First-principles data

HSE gives CuZn2P2O8 (P-1) a lattice constant a of 4.880 Å, a lattice constant b of 5.234 Å, a lattice constant c of 6.534 Å, a density of 4.361 g/cm³, a mean distance to the nearest neighbour of 1.630 Å and a shortest distance between two atoms of 1.514 Å.

r²SCAN predicts that Pb substituting for Bi in Cs2LiBiCl6 (Fm-3m) (1 in 4) has a lattice constant a of 10.58 Å, a mean distance from the doped site to its 6 nearest neighbours of 2.715 Å and a change in volume per atom of -0.327 %.

r2SCAN+D3(BJ) gives Si substituting for Bi (next to 3 Bi) in Bi3Te2S (P-3m1) (1 in 18) a lattice constant a of 4.293 Å, a lattice constant c of 23.80 Å, a mean distance from the doped site to its 3 nearest neighbours of 2.711 Å and a change in volume per atom of -1.325 %.

r²SCAN gives Co2Pt3Ni (P-3m1) a lattice constant a of 5.321 Å, a lattice constant c of 6.534 Å, a density of 15.79 g/cm³, a mean distance to the nearest neighbour of 2.589 Å and a shortest distance between two atoms of 2.588 Å.

GGA-PBEsol predicts that BaSbH (#1) has a lattice constant a of 5.367 Å, a lattice constant b of 5.459 Å, a lattice constant c of 6.473 Å, a density of 5.229 g/cm³, a mean distance to the nearest neighbour of 2.139 Å and a mean distance from Ba to its 2 nearest neighbours of 2.813 Å.

GGA-PBEsol predicts that a Bi-for-Mg substitution in Cs3MgH5 (#140) (1 out of 4) has a lattice constant a of 8.214 Å, a lattice constant c of 12.86 Å, a mean distance from the doped site to its 4 nearest neighbours of 2.110 Å and a change in volume per atom of 3.642 %.

GGA-PBEsol gives Fe3CoAl4 (#123) a lattice constant a of 2.838 Å and a lattice constant c of 11.37 Å.

HSE gives a Te-for-Mg substitution in magnesium aluminium oxide spinel (1 out of 8) a lattice constant a of 8.162 Å, a mean distance from the doped site to its 4 nearest neighbours of 2.217 Å and a change in volume per atom of 3.135 %.